Computed values

r²SCAN predicts that Ag on the Zn site complexed with Li in an interstitial position in wurtzite ZnO (space group #186) (charge 0, Cs symmetry, local vibrational mode: the 4th highest of 6, in a phonon gap) (remark: its lab check passed, but had no case like this) has a harmonic wavenumber of 355 cm-1 and a harmonic wavenumber (¹⁸O in place of ¹⁶O at a nearby O) of 351 cm-1.

r²SCAN predicts that an O atom (bonded to 4 In; 3.19 Å from the defect) at interstitial H (charge -1; as H on metal; nearest metals In at 1.8 Å, In at 3.1 Å, In at 3.4 Å, In at 3.5 Å and In at 3.5 Å) in amorphous oxide with a metal composition of In:Ga:Zn = 4:1:1 (remark: not checked against measurements; a learned potential made the glass; usually not the lowest form at this charge; without the cell's charged background, about 0.2 eV higher per unit of positive charge; with the core hole its sign may differ) has an initial-state O 1s binding-energy shift (relative to its element's mean in the defect-free film) of 0.21 eV and an initial-state O 1s binding-energy shift (relative to the same atom without the defect) of -0.01 eV.

RPBE gives grain-boundary diffusion of Cl along the Σ11 (332)[1-10] symmetric tilt boundary of fcc Cu (remark: the same calculation in r2SCAN missed its lab check) an energy of the substitutional Cl above the most stable state of Cl there of 0.00 eV, an energy of the pair of substitutional Cl and a vacancy on Cu sites above the most stable state of Cl there of 0.11 eV and an energy of the Cl interstitial or interstitialcy above the most stable state of Cl there of 0.55 eV.

r²SCAN predicts that an O atom (bonded to 2 Ga and 1 Zn; 2.69 Å from the defect) at an O vacancy with one H 2.2 Å away (charge -1; as H on metal; the missing O was bonded to 2 Ga and 1 Zn; the metals nearest to the vacant site are Ga at 1.4 Å, Ga at 1.6 Å, Zn at 2.4 Å, Ga at 2.7 Å and Zn at 3.1 Å) in amorphous oxide of Ga and Zn in the atomic ratio 5:1 (remark: such values missed their lab check; a learned potential made the glass; metals trap two of the electrons) has a quadrupole coupling C_Q of ¹⁷O of 5.48 MHz and a field-gradient asymmetry η of 0.84.

r²SCAN+rVV10 on r²SCAN geometries gives an interstitial Nb solute atom in hydrogenated amorphous silicon carbonitride SiCN:H (39% H) (energetically preferred site of each cell, arithmetic mean over cells) (remark: not checked against measurements; the glass is a bond-switching model) a transition level above valence band (+2/+1) of 0.63 eV and a transition level above valence band (+1/0) of 1.40 eV.

HSE06 gives La on the Hf site complexed with Ta on the Hf site in baddeleyite-type HfO₂ (lowest-energy configuration for each charge state) (remark: the supercell may bias an open shell's anisotropy; not checked against measurements) a lowest principal value of the elastic dipole (positive if it expands the crystal) (charge -1, Fermi level at the valence band top) of 11.4 eV, a middle principal value of the elastic dipole (positive if it expands the crystal) (charge -1, Fermi level at the valence band top) of 16.0 eV and a highest principal value of the elastic dipole (positive if it expands the crystal) (charge -1, Fermi level at the valence band top) of 21.1 eV.

r²SCAN+rVV10 on r²SCAN geometries gives one impact of a neutral 25 eV Ar atom on reconstructed β-Si₃N₄(0001) without any termination (incident along the normal, aimed at a point 0.1 Å from the highest Si atom, on a line that passes 0.10 Å from Si 0.6 Å below the top and 1.66 Å from N at the top, slab at 0 K, at the moment of the greatest force on the projectile) (remark: not checked against measurements; one trajectory, not a mean) a potential energy (relative to the slab at rest and the projectile far away) of 14.31 eV.

HSE06-D3(BJ)//r²SCAN+rVV10 predicts that the reaction O-Y(MeCp)2* + H2O → O-Y(MeCp)(OH)* + MeCpH (co-reactant's ligand exchange; following O-H* + Y(MeCp)3 → O-Y(MeCp)2* + MeCpH; the grafted Y is bonded to one O and one OH of the surface) on α-cristobalite SiO₂(101) surface with 4.9 single silanol groups/nm² (simulation box cross-sectional area: 1.63 nm2) has a lowest unoccupied level of the slab (after the step, with any gaseous product gone, relative to vacuum) of -1.57 eV.

binary-encounter-Bethe (BEB) theory on G0W0 levels//ωB97X-D3(BJ) gives gaseous TaCl4(OPh) (name: tetrachloro(phenoxo)tantalum) (remark: not checked against measurements) a total electron-impact ionization cross section at 70 eV of 32.8 Å², a total electron-impact ionization cross section at 100 eV of 31.8 Å², a total electron-impact ionization cross section at 200 eV of 25.0 Å², a total electron-impact ionization cross section at 500 eV of 14.6 Å² and a total electron-impact ionization cross section at 1000 eV of 8.79 Å².

r²SCAN on r²SCAN+rVV10 geometries predicts that a C atom (in C12H29N3Ta; bonded to 3 H and C; one of 7 alike) of the adsorbed product of the step O-H* + Ta(NtBu)(NEt2)3 → O-Ta(NtBu)(NEt2)2* + HNEt2 on InGaZnO₄ (amorphous, 6.9 surface OH per nm²) (surface coverage 0.86 nm⁻²) (remark: one small patch, and a learned potential made the glass; the surface is metastable, as it has a lower form; the product may have lower forms) has a Bader charge of C (ground state) of 0.02 e, a Bader charge of C (with the core hole, counting its charge) of -1.09 e, an adsorbate's gain of Bader electrons with the core hole (which overstates the charge transfer) of 0.12 and a range of the initial-state C 1s shifts over the like atoms (highest less lowest) of 0.58 eV.

r²SCAN+rVV10 predicts that a C atom (bonded to O and 2 C) of intact adsorbed hexafluoroacetylacetone (enol) on clean (110)-oriented In₀.₅Ga₀.₅As surface (surface coverage 0.69 nm⁻²) (remark: the alloy is an ordered stand-in) has a bond length C-O of 1.32 Å, a shortest bond length C-C of 1.34 Å, a longest bond length C-C of 1.52 Å and a height above the adsorbate-free surface's top heavy atom of 1.7 Å.

PBE0-D3(BJ)/SMD//B3LYP-D4 predicts that the aqueous cleavage of the Si-Si bond of Si(SiH3)(OH)2-SiH3 (a cluster model of silicon) by OH⁻ (2 further explicit waters, etchant at 1 mol/L, associative path) (remark: this method missed its lab check; the change with temperature is unreliable) has a log10 of the Eyring rate per bond in s⁻¹ (80 °C, 1 mol/L of etchant) of 5.1.

HSE06 predicts that Au on the Bi site in ferroelectric SrBi₂Ta₂O₉ (remark: spin-orbit coupling matters here, and is left out; less sure for a partly filled d or f shell; the carriers may be the host's own; a charge may not be stable; the host's gap is unsure) has a transition level above valence band (+4/+3) of 0.44 eV, a transition level below conduction band (+4/+3) of 3.32 eV, a transition level above valence band (+3/+2) of 0.95 eV, a transition level below conduction band (+3/+2) of 2.80 eV, a transition level above valence band (+2/0) of 0.97 eV and a transition level below conduction band (+2/0) of 2.79 eV.

HSE06 on r²SCAN geometries gives TiO₂ (space group #141) (anatase structure, uniaxial tension along [100], all other stress components relaxed) (remark: the same calculation in r2SCAN missed its lab check; in r2SCAN an instability sets in before the peak) an ideal tensile strength (estimated at r2SCAN's peak strain) of 24.4 GPa.

r²SCAN+rVV10 predicts that anatase TiO₂:In,Sb (1 In and 1 Sb at Ti sites, 16-formula-unit cell) (lowest-energy configuration found, zero stress, space group P1, axes of the ideal anatase cell with a ≤ b) (remark: this method missed its lab check; functionals disagree on whether it's polar; the cell is polar, so this may be a frozen ferroelectric's response) has a soft-mode frequency along a of 50 cm-1, a soft-mode frequency along b of 243 cm-1, a soft-mode frequency along c of 314 cm-1, a soft-mode share of the ionic permittivity along a of 0.28, a soft-mode share of the ionic permittivity along b of 0.54 and a soft-mode share of the ionic permittivity along c of 0.18.

r²SCAN on HSE06 geometries gives F on the O site complexed with Sc on the Hf site in HfZrO₄ (space group #7) (polar orthorhombic phase, Hf and Zr in alternate (001) planes, charge -1, spin 1/2, on the O site with 2 Hf and 1 Zr at a mean 2.11 Å, about C1 symmetry, nucleus: Hf with 7 O at 2.06 to 2.32 Å, 3.26 Å from the atom with the most spin) a net spin on the atom (in its Voronoi cell) of 0.083 electrons.

r²SCAN gives a vacancy of Si next to interstitial H in 4H-SiC (space group P63mc) (on the hexagonal site of Si, net spin 2 μB at charge -1 and 1 μB at charge -2, in a metastable form at charge -2) (remark: the spin is unsure; this method missed its lab check) a transition level above valence band (-1/-2) of 1.95 eV and a transition level below conduction band (-1/-2) of 0.66 eV.

r²SCAN on r²SCAN+rVV10 geometries gives a free-standing (001) film of 6 cation layers cut from monoclinic (P21/c) Hf0.5Zr0.5O2 (Hf and Zr in alternate planes, 2×1 cell, bare, doped with 1 Ge for Hf per 53 Å² cell, dopants in the middle layers) (remark: not checked against measurements; its sign can depend on which middle layer the dopants took) a change on doping in the vacuum-level step (face with the higher vacuum level before doping minus face with the lower vacuum level before doping) of 0.18 eV.

RPBE//rev-vdW-DF2 gives the reaction HCOOH* → HCOO* + H* on Ru(10-15) precovered with 1.8 PhEt per nm² (1.69 nm² cell, PhEt: ethylbenzene) (remark: the clean surface's cell may differ in width) an energy of the transition state less that on the clean surface, both relative to the gas of 0.36 eV.

HSE06 predicts that Sb on the Y site in bixbyite Y₂O₃ (charge +1, spin 1/2, on the Y site with 6 O at a mean 2.28 Å, about C3 symmetry, nucleus: Y with 6 O at 2.24 to 2.36 Å, 3.52 Å from the atom with the most spin, mean of 3 alike) (remark: this charge is never the stable one) has a net spin on the atom (in its Voronoi cell) of 0.005 electrons, a net d spin on the atom (in its PAW sphere) of 0.004 electrons and a net f spin on the atom (in its PAW sphere) of 0.001 electrons.

r²SCAN predicts that an O atom (bonded to 4 Ga; 2.54 Å from the defect) at an O vacancy holding two H (charge 0; as two H on metals; the missing O was bonded to 1 In, 2 Ga and 1 Zn; nearest metals Ga at 2.0 Å, Ga at 2.2 Å, In at 2.3 Å, Zn at 2.8 Å and Ga at 3.4 Å) in amorphous oxide with a metal composition of In:Ga:Zn = 2:3:1 (remark: such values missed their lab check; a learned potential made the glass) has a quadrupole coupling C_Q of ¹⁷O of 3.56 MHz and a field-gradient asymmetry η of 0.43.

r²SCAN+rVV10 predicts that a neutral Ga atom on Al's site in H-covered AlN(000-1) (H on three top atoms in four, 1.00 nm² cell) has a mean length of the Ga atom's bonds to the host (in the second atomic layer) of 1.93 Å, a mean length of the Ga atom's bonds to the host (in the fourth atomic layer) of 1.95 Å and a mean length of the Ga atom's bonds to the host (in the sixth atomic layer) of 1.94 Å.

HSE06 on r²SCAN geometries gives a Zn atom (bonded to 4 O at 1.92 to 2.11 Å) (the higher in coupling of 2 such) in amorphous In-Ga-Zn oxide (In:Ga:Zn = 1:3:6) (defect-free, quenched sample 7) (remark: such values missed their lab check; a learned potential made the glass) a quadrupole coupling C_Q of ⁶⁷Zn of 29.1 MHz.

RPBE//rev-vdW-DF2 gives the dissociation of adsorbed NH₃ into NH₂* and H* on Ir(211) bearing 1.6 hexafluoroacetylacetonate per nm² (1.82 nm² cell, hfac: hexafluoroacetylacetonate) (remark: the clean surface's cell may differ in width) an energy of the transition state less that on the clean surface, both relative to the gas of -0.09 eV.